D022 MoNi$_{3}$ [#139] | DFT-LDA | density of states N(E) averaged over approximately E$_{F}$ ± 0.2 eV: 0.760 states/eV per atom | average electron speed at the Fermi level: 3.085 10⁵ m/s
NaLi$_{3}$Cl$_{3}$Br [#221] | DFT (PBEsol) | volume: 18.8 Å3/atom
HfZrSe$_{3}$Te [#156] | DFT-LDA | computed electronic band gap: 0.00 eV
CdZnTe2 [P3m1] | vdW-DF-C09 | volume: 31.8 Å3/atom
GaAl$_{2}$P$_{2}$As [#119], +1.5% uniaxial strain along [110] | r2SCAN meta-GGA (remark: without LO-TO splitting) | maximum zone-center phonon frequency (no LO-TO splitting): 445 1/cm
CuGaAl [#216] | MACE-MPA-0 (machine-learned potential) (remark: without LO-TO splitting) | maximum zone-center phonon frequency (no LO-TO splitting): 224 1/cm
ZrCu$_{2}$Ge$_{2}$ [#139] | HSE06 hybrid DFT | volume: 15.5 Å3/atom
Sc$_{2}$Ni$_{2}$Ge [#71] | r2SCAN meta-GGA | lowest Γ-point phonon frequency excluding acoustic modes (imaginary reported as negative): 120.5 1/cm
KBrI$_{2}$ [#194] | r2SCAN meta-GGA | formation energy from the elements: -0.98 eV atom⁻¹
MgSnAs$_{2}$ [#33] | DFT-LDA | harmonic average of the effective mass of holes over crystal directions: 0.173 m0
Pb$_{3}$Si$_{2}$Ge [#8] | SCAN | computed electronic band gap: 0.00 eV
SrPt$_{2}$SiAl [#119] | DFT (PBEsol) (remark: without LO-TO splitting) | maximum zone-center phonon frequency (no LO-TO splitting): 313 1/cm
ZrHfZn4 [F-43m] | HSE12s | volume: 16.9 Å3/atom
AlIn3PAs3 [Cm] | PET-OMat-S (machine-learned potential) | formation energy from the elements: -0.06 eV atom⁻¹
potassium hexabromohafnate [#12] | DFT (PBEsol) | low-frequency dielectric constant: 9.3
BaLaF$_{5}$ [#15] | HSE06 hybrid DFT | lattice parameter a: 4.536 angstrom | lattice constant b: 16.81 angstrom | length of lattice vector c: 6.154 angstrom | mass density: 5.261 g cm⁻³ | average nearest-neighbour interatomic distance: 2.459 angstrom | cell angle beta (conventional cell): 93.12 deg
MgYPdAu [#216] | DFT-LDA (remark: doubtful: it includes the strain energy of another functional's geometry) | formation energy from the elements: -0.77 eV atom⁻¹
GaSCl [#160] | r2SCAN+D3(BJ) (remark: doubtful: two programs disagree under rev-vdW-DF2) | length of lattice vector c: 18.29 angstrom
BaZn$_{3}$Ga [#107] | OFR2 | formation energy from the elements: -0.29 eV atom⁻¹
AgInTe$_{2}$O$_{8}$ [#12], -1.5% biaxial strain in the (001) plane | r2SCANh | computed direct band gap: 1.451 eV | strain energy per atom: 1.786 meV atom⁻¹ | mean in-plane stress σ$_{∥}$ (positive = tensile): -1.030 GPa
Co$_{2}$PdPt [#123] | MACE-MPA-0 (machine-learned potential) | volume: 13.5 Å3/atom
Al$_{3}$InO$_{4}$Cl$_{4}$ [#42] | SevenNet-0+D3(BJ) (machine-learned potential) | VRH shear modulus G: 26.55 GPa | Young's modulus (Voigt–Reuss–Hill average): 65.16 GPa | max. Γ phonon freq. (computed cell): 758.8 1/cm | InOCl–AlOCl mixing energy (Pmmn endmembers as reference): 30.04 meV atom⁻¹ | Voigt-Reuss-Hill Poisson ratio ν$_{VRH}$: 0.227
TaW$_{4}$Ru [#164] | MACE-MPA-0 (machine-learned potential) | bulk modulus: 300 GPa
VTa2W3 [P4/mmm], on the lattice of TiTa2W3 | r2SCAN meta-GGA | product of resistivity and electron mean free path along the c direction: 8.034 10⁻¹⁶ Ω m²